Crystal	System	Method	Remark	log10 of the net turnover frequency in s⁻¹ at 150 °C, neglecting competing reactions	log10 of the net turnover frequency in s⁻¹ at 250 °C, neglecting competing reactions	log10 of the net turnover frequency in s⁻¹ at 350 °C, neglecting competing reactions	log10 of the net turnover frequency in s⁻¹ at 450 °C, neglecting competing reactions
dried non-crystalline SiO₂ featuring exposed, strained Si sites and free OH groups at an areal density of 1.4 nm⁻²	reaction Si3H8 → SiH2(SiH3)* + SiH3* (opening one of the surface's Si-O bonds), lateral cell area 1.45 nm², under 10 Pa of gas	transition-state theory on rev-vdW-DF2//r2SCAN+rVV10	this method missed its lab check on sticking probabilities; one patch of a glass that a learned potential made; the slab has a lower form; with estimated vibrations	-9.0	-7.5	-6.5	-6.2